an N dangling bond (backed by two Si) with Se in place of the N near the interface of SiO2 on Si3N4 (4.4 Å into the amorphous Si3N4 from interface 1) was studied in HSE (remark: one site in one model; not checked against measurements), where its passivation reaction energy (negative if exothermic) exchanging atoms with trigonal Se and N2 molecules (Fermi level at mid-gap of amorphous Si3N4) equals -0.03 eV.